First-principles data

crystal, symmetry, system, theory, result
Ni2Y3Si3, Cmcm, -, DFT-PBE, "calculated gap between filled and empty bands at the mesh's k-points, which can be wider than the band gap (0 if under 0.1 eV) 0.00 eV"
Mn2ZrTiO6, R3, -, DFT-HSE06, calculated smallest direct gap 3.708 eV; largest spin moment on one atom 4.569 μB
ZrSiC2, P63mc, -0.75% uniaxial strain along [0001], DFT-r2SCAN, mean transverse strain 0.192 %
K2ClI, P4/mmm, at 1 GPa, DFT-PBE, calculated smallest direct gap 3.448 eV